Computed values

CaNiPdSi2 (I-4m2, #119) by PET-OMat-S (machine-learned potential) -> second-order elastic constant C44 50.60 GPa, Poisson's ratio (Voigt–Reuss–Hill average) 0.315, speed of sound (longitudinal, polycrystalline) 5.565 km s⁻¹, polycrystalline shear wave velocity 2.895 km s⁻¹, Debye temperature (elastic) 378.3 K
Ca9Te2Se (C2/m, #12) by r²SCAN -> electronic density of states near the Fermi level (within about 0.4 eV) 0.683 states/eV per atom
Ba2AlBiO6 (Fm-3m, #225) by WC -> formation enthalpy -2.3 eV/atom
antifluorite dimagnesium silicide, uniaxial [001] strain of -3.6%, laterally clamped by r²SCAN -> E_strain 11.62 meV atom⁻¹, uniaxial tensile stress (negative in compression) -5.020 GPa
Mg4ZnO5 (Immm), at 6 GPa by GGA-PBEsol -> lowest zone-centre optic mode frequency (negative when imaginary) 152.1 1/cm, directionally averaged lattice thermal conductivity κ_L at 300 K 24.44 W/(m·K), isotropic average of the lattice thermal conductivity tensor at 300 K in the absence of isotopic disorder 25.66 W/(m·K)
SrCuP (F-43m) by r²SCAN -> volume 23 Å3/atom
Cu2Ir (Cmcm, #63) by r2SCAN+SOC -> calculated E_gap 0.0 eV
Na4RaP2 (R-3m, #166) by optB88-vdW -> volume 26 Å3/atom